| crystal | symmetry | system | method | remark | result |
|---|---|---|---|---|---|
| (110)-oriented Fe2CoNi surface | P4/mmm | slab thickness = 6.1 Å | GGA-PBEsol | - | mean distance to the nearest neighbour 2.376 Å; distance between the film's outermost nuclei 4.123 Å; shortest distance between two atoms 2.322 Å |
| Nowotny–Juza LiZnP | - | - | GGA-PBE | - | hole mass (harmonic mean over directions) 0.221 m_e |
| PtCo2Si6 | Immm | - | GGA-PBE | - | energy of formation -0.46 eV per atom |
| CoNiGeSi | P21/m | - | GGA-PBEsol | - | shortest distance between two atoms 2.233 Å |
| AuSn4 | C2/c | O_i⁰, 30-atom simulation cell, Au-rich chemical potentials | r²SCAN | - | defect formation energy -1.97 eV |
| ordered Al0.75Ga0.25Sb0.5As0.5 | Fmm2 | - | GGA-PBE | - | bulk modulus 56 GPa |
| Hf3Si3N8 | C2 | - | GGA-PBEsol | - | mean distance from Hf to its 4 nearest neighbours 2.073 Å |
| Y2Sc2InGa2N7 | Imm2 | - | GGA-PBEsol | doubtful | mean electronic relative permittivity 9.973; long-wavelength refractive index (mean over directions) 3.158 |